With DFT (r2SCAN), we obtain for RuCuGa2 (space group P4/mmm) a real part ε$_{1}$ of the complex permittivity for 633 nm light of -1.0 and an imaginary part of the dielectric function at 633 nm of 18.

Calculations on monoclinic Ca$_{8}$Cu$_{2}$Zn (space group Cm) with DFT (r2SCAN) yield a heat of formation of 0.00 eV per atom.

Calculations on monoclinic Mg$_{4}$MnO$_{5}$ (space group C2/m) with r²SCAN+U yield a net magnetic moment μ of 0.00 Bohr magnetons per atom.

Calculations on tetragonal Rh$_{4}$ZnGe$_{2}$ (space group P4/mmm) with DFT (r2SCAN) yield a Fermi-level density of states of 0.32 per eV per atom.

With r²SCAN+rVV10 shifted to the HSE06 gap, we obtain for triclinic GaIF (space group P$\bar{1}$) a direct absorption edge (α = 1 μm⁻¹) of 3.72 eV, a calculated onset energy in excess of the band gap E$_{g}$ of 0.59 eV, a direct absorption edge (α = 10 μm⁻¹) of 4.17 eV, an α$_{dir}$(589 nm) of 0.00 per μm and a theoretical maximum power conversion efficiency of a 0.5 μm thick solar cell from direct absorption of 0.9 %.

With r²SCAN+rVV10, we obtain for monoclinic C$_{9}$H$_{4}$Cl$_{6}$O$_{4}$ (space group P2$_{1}$) a number of electrons in occupied 2p states per C atom of 2.3, a normalized first moment of the occupied C 2p projected density of states about the VBM of -5.77 eV, a number of electrons in occupied 1s states per H atom of 0.5, a normalized first moment of the occupied H 1s projected density of states about the VBM of -6.77 eV, a number of electrons in occupied 2p states per O atom of 4.6 and a normalized first moment of the occupied O 2p projected density of states about the VBM of -4.57 eV.

With hybrid DFT (HSE06), we obtain for monoclinic Na$_{2}$CuF$_{4}$ (space group P2$_{1}$/c) a size of the largest magnetic moment inside any copper atomic sphere of 0.81 μB.

With DFT (r2SCAN), we obtain for La2Pd4AuSi3 (space group P-4m2) a reflectance at 450 nm of 48 %, a reflectance at 550 nm of 46 %, a reflectance at 633 nm of 50 % and a reflectance at 650 nm of 52 %.

With hybrid DFT (HSE06), we obtain for PSe (space group C2/m) a calculated band gap of 1.40 eV.

Calculations on tetragonal Y$_{2}$MgAg$_{5}$ (space group I4/mmm) with DFT (r2SCAN) yield a real part ε$_{1}$ of the complex permittivity for 633 nm light of -6.5 and an imaginary part of the dielectric function at 633 nm of 12.

With DFT (r2SCAN), we obtain for tetragonal Mg$_{8}$Ir (space group I4/mmm) a Mg–Ir nearest-neighbor distance of 2.83 Å and a shortest Mg–Mg bond length of 2.87 Å.

Calculations on Ca2CrH6 (space group Fm-3m) with hybrid DFT (HSE06) yield a calculated min. direct gap of 0.65 eV.

Calculations on triclinic RuMo$_{2}$Se$_{4}$ (space group P$\bar{1}$) with DFT (r2SCAN) yield a conduction-band density-of-states effective mass of 1.0 m0, an effective density of states in the conduction band at 300 K of 2.6e+19 per cm³, a spacing of the two lowest CBs of 0.42 eV, a hole mass of 1.0 m0, a hole DOS effective mass of 1.4 m0 and an effective density of states at the valence band edge at 300 K of 4.2e+19 per cm³.

Calculations on FePd4Cu4 (space group I4/mmm) with DFT (r2SCAN) yield an ε$_{2}$^inter(0.5 eV) of 49, an ε$_{2}$^inter(0.75 eV) of 33, an ε$_{2}$^inter(1 eV) of 33, an ε$_{2}$^inter(1.25 eV) of 34, an ε$_{2}$^inter(1.5 eV) of 32 and an ε$_{2}$^inter(2 eV) of 22.

With r²SCAN+U, we obtain for orthorhombic Mg$_{14}$ZnMnO$_{16}$ (space group Pmmm) a hole eff. mass (a direction) of 2.5 m0 and a hole effective mass along b of 3.5 m0.

Calculations on Ni2GaAl3 (space group P-4m2) with DFT (r2SCAN) yield a plasma frequency ω$_{p}$ of 7.56 eV, a Fermi-surface rms average of v$_{F}$ of 8.95 ×10⁵ m/s, an electrical resistivity times electron MFP of 7.95 ×10⁻¹⁶ Ω m², a lowest plasma frequency ω$_{p}$ of 7.07 eV, a largest principal plasma frequency of 7.79 eV and a best-axis ρλ of 7.43 ×10⁻¹⁶ Ω m².